{"formula": "Sc4AgIn2Ga", "sg": "R-3m", "case": "(10-10) surface, 5.6 Å film", "xc": "HSE06 hybrid DFT", "calculated energy gap [eV]": 0.00}
{"formula": "Cd2Hg4STe5", "sg": "P3m1, #156", "case": "neutral vacancy on the tellurium sublattice (site 3 of 5), 36-atom cell", "xc": "MN15", "calculated maximum bandgap in the neighbourhood of the Fermi energy [eV]": 1.434, "calculated energy of the lowest unoccupied state relative to the highest occupied state [eV]": 1.434}
{"formula": "LaScGa6", "sg": "P4/mmm, #123", "case": "germanium replacing gallium (next to 8 Ga, 2 La and 2 Sc), 1 in 24", "xc": "r2SCAN meta-GGA", "D(E) averaged from about 0.4 eV below to about 0.4 eV above EF [states/eV per atom]": 0.413}
{"formula": "ordered Hf0.5Zr0.5Sb0.5As0.5", "sg": "P-3m1, #164", "xc": "PET-MAD-S 1.6 (machine-learned potential)", "remark": "without LO-TO splitting", "highest-frequency Γ mode without LO–TO splitting [1/cm]": 268}
{"formula": "Zr4S7Se", "sg": "Cm", "case": "sheet, 3 layers", "xc": "HSE06+D3", "calculated Eg (direct) [eV]": 1.722}
{"formula": "MgAu2Sn", "sg": "Fm-3m, #225", "xc": "MACE-MPA-0 (machine-learned potential)", "formation energy [eV/atom]": -0.32}
{"formula": "Pb4SnSTe4", "sg": "Cm", "case": "Sb substituting for Te (site 4 of 4), 1 in 12", "xc": "r2SCAN+rVV10", "calculated maximum bandgap in the neighbourhood of the Fermi energy [eV]": 0.722, "calculated energy of the lowest unoccupied state relative to the highest occupied state [eV]": 0.000}
{"formula": "Y4BSe2S", "sg": "Cmmm", "xc": "DFT (PBEsol)", "bulk modulus [GPa]": 86}
{"formula": "MgHfPt2Bi2", "sg": "I-42d, #122", "case": "(110) face, 9.1 Å film", "xc": "DFT (PBEsol)", "work function φ [eV]": 4.12}
{"formula": "BaAg2BiAs", "sg": "P4/nmm, #129", "case": "(100) face, 9.4 Å film", "xc": "DFT (PBEsol)", "D(E) averaged from about 0.2 eV below to about 0.2 eV above EF [states/eV per atom]": 0.394}
{"formula": "Ag8Cu", "sg": "R-3, #148", "case": "(0001) face, 6.9 Å film", "xc": "r2SCAN meta-GGA", "remark": "doubtful", "work function φ [eV]": 4.45}
{"formula": "Cd3Zn2S3Te2", "sg": "Cm", "case": "Ga substituting for Cd (site 3 of 3), 1 in 9", "xc": "vdW-DF", "remark": "doubtful: the moment doesn't fit the electron count, so bands are partly filled on this k-mesh", "net spin magnetic moment per cell [Bohr magnetons]": 0.778, "maximum spin magnetic moment on a single atom [Bohr magnetons]": 0.192}
{"formula": "TiVS3", "sg": "P2_1/m, #11", "case": "selenium replacing sulfur (4-fold site), 1 in 18", "xc": "DFT (PBEsol)", "remark": "doubtful: it relaxed to a cell whose proportions differ from the given one's by over 8%", "D(E) averaged from about 0.4 eV below to about 0.4 eV above EF [states/eV per atom]": 0.605}
{"formula": "Pb7SeTe6", "sg": "I4/mmm, #139", "case": "neutral vacancy on the lead sublattice (site 3 of 4), 28-atom cell, from the pure elements", "xc": "r2SCAN meta-GGA", "energy of formation [eV]": 1.90}
{"formula": "MgBiS2Br", "case": "(100) film, about 13 Å thick (on the ordered crystal's own axes)", "xc": "r2SCAN meta-GGA", "electron affinity [eV]": 3.85}
{"formula": "Au3Cu4", "sg": "Fmmm, #69", "xc": "r2SCAN meta-GGA", "cell length a [Å]": 4.294, "b lattice parameter [Å]": 4.292, "cell length c [Å]": 21.42, "theoretical density [g/cm³]": 14.22, "mean nearest-neighbor separation [Å]": 2.556, "average distance d_avg from Cu to the 10 nearest atoms [Å]": 2.640}